First-principles data

Task: estimate the PET-OMAD-S (machine-learned potential) result for ordered Mg0.5Cd0.25Zn0.25Te in Pm, No. 6 (Pm order with 62% unlike pairs).
Answer: energy difference ΔE with respect to the Pm arrangement having 46% dissimilar-atom pairs 2.012 meV per atom

Task: estimate the optB88-vdW result for ordered Mg0.375Zn0.625O in Pm, No. 6 (Pm order with 42% unlike pairs).
Answer: energy difference ΔE with respect to the Pm arrangement having 46% dissimilar-atom pairs 0.617 meV per atom

Q: What does DFT-PBE give for ordered AlAs0.25P0.25Sb0.5 in Pmm2, No. 25 (Pm order with 62% unlike pairs)?
A: The energy difference ΔE with respect to the Pm arrangement having 46% dissimilar-atom pairs is 17.75 meV per atom.